DFT results

Crystal & Symmetry & Case & Method & Remark & Result \\
\hline
isolated Rh atom on substrate-free 1H-MoS2 single layer with a same-side S vacancy pair on nearest-neighbour sites of the upper face & - & as adsorbed, bottom-side approach & r²SCAN+rVV10 & this method missed its lab check & height above the mid-plane of the sheet -2.72 angstrom \\
a-Si3N4 surface at coverages of 4.3 nm⁻² for NH2 and 4.3 nm⁻² for NH & - & etch step (*N)3Si(NH2) + HF(g) + NH3(g) → (*N)3SiF + NH3(g) + NH3(g) (HF replacing NH2, with NH3 as the proton's relay), four-coordinate Si site, Si-N = 1.72/1.75/1.77/1.77 Å in the initial state, 1.72 Å bond dissociates, 1.16 nm² periodic cell & rev-vdW-DF2//r²SCAN+rVV10 & r2SCAN+rVV10 missed its lab check on barriers; a lower adsorbed state, with the proton already passed, may exist; a proton is already shared or passed in the adsorbed state; its edge-sharing tetrahedra may be unusually reactive; one patch of a glass that a learned potential made; one site of one small amorphous model; the surface is metastable, as it has a lower form & activation energy from the adsorbed state 1.20 eV \\
gas-phase dissociation HfCl(NMe2)3⁺ → HfCl(NMe2)2⁺ + NMe2 & - & - & ωB97M-V//ωB97X-D3(BJ) & not checked against measurements & dissociation energy (T = 0 K) 2.72 eV \\
amorphous In-Ga-Zn-O (In:Ga:Zn = 1:3:2) & - & Zn atom (bonded to 4 O; 3.56 Å from the defect) at an O vacancy holding two H (charge 0; as two H on metals; the missing O was bonded to 2 Ga and 1 Zn; nearest metals Ga at 1.9 Å, Ga at 2.0 Å, Zn at 2.2 Å, Ga at 3.1 Å and Ga at 3.2 Å) & LAK on r²SCAN geometries & such values missed their lab check; a learned potential made the glass & nuclear quadrupole coupling constant C_Q of ⁶⁷Zn -33.0 MHz \\
electron-impact fragmentation of GeHF2Cl gas into the cation GeHFCl⁺ and the atomic anion F⁻ & - & - & r²SCAN-D4//ωB97X-D3(BJ) & not checked against measurements & thermochemical threshold Eth(0 K) 10.63 eV \\
amorphous In-Ga-Zn-O (In:Ga:Zn = 10:1:1) & - & In atom (bonded to 5 O; 2.64 Å from the defect) at an O vacancy (charge +2; the missing O was bonded to 4 In; nearest metals In at 2.2 Å, In at 2.5 Å, In at 2.6 Å, In at 2.6 Å and In at 3.7 Å) & r²SCAN & not checked against measurements; a learned potential made the glass; without the cell's charged background, about 0.2 eV higher per unit of positive charge; with the core hole its sign may differ & initial-state indium 1s core-electron binding energy minus its mean value in the film without defects 0.33 eV; initial-state contribution to the In 1s binding energy shift, referenced to the same atom with no defect present 0.09 eV \\
gas-phase dissociative ionization e⁻ + AlMe2(OAc) → AlMe2 + OAc⁺ (rearranged) + 2 e⁻ & - & - & ωB97M-V//ωB97X-D3(BJ) & not checked against measurements & thermochemical threshold Eth(0 K) 13.76 eV \\
hexagonal La2O3 & No. 164 & oxygen vacancy (V_O), O sublattice position coordinated by 6 La atoms, mean separation 2.73 Å, total spin magnetization 0 μB (charge state +2), 1 μB (charge state +1), metastable state of the +2 defect & DD-r²SCAN & the host also self-traps holes; such values missed their lab check & Eem for hole capture at q = +1 (vertical, if radiative) 2.59 eV; vertical optical ionization energy, hole to the valence band, initial charge state +2 4.53 eV \\
bare anatase TiO2(101) & - & ordered monolayer of the phosphonic acid C12H11O3P (R-PO(OH)2 → RPO3H* + H*, R = biphenyl-4-yl, H* on a surface anion), 3.45 molecules per nm², 2 per cell & rev-vdW-DF2 & - & average number of bonds between adsorbate and surface, Nb 1.5 per molecule; mean d(O_mol–Ti_surf) 2.00 angstrom \\
gas-phase reaction HfI4 + H2O → HfI3(OH) + HI & - & - & ωB97M-V//PBE0-D3(BJ) & not checked against measurements; the barrier from the reactants' complex may be much higher & ΔH^‡ at 298 K for one step, referenced to isolated reactants 16.3 kJ mol⁻¹; single-step Gibbs energy of the transition state relative to separated reactants at 298 K and 1 bar 55 kJ mol⁻¹; single-step Gibbs energy of the transition state relative to separated reactants at 500 K and 1 bar 82 kJ mol⁻¹; single-step Gibbs energy of the transition state relative to separated reactants at 700 K and 1 bar 108 kJ mol⁻¹ \\
gas-phase dissociation GeMe(NMe2) → GeMe + NMe2 & - & - & B2GP-PLYP-D3(BJ)//ωB97X-D3(BJ) & not checked against measurements & BDE(0 K) 3.36 eV \\
NiAs-type BiPt & - & - & r²SCAN + spin-orbit coupling & not checked against measurements & (ρ₀λ)_a, constant mean free path 9.86 ×10⁻¹⁶ Ω m²; ρλ along the c axis at constant λ 13.7 ×10⁻¹⁶ Ω m²; directionally averaged resistivity–mean free path product, constant-λ approximation 10.9 ×10⁻¹⁶ Ω m² \\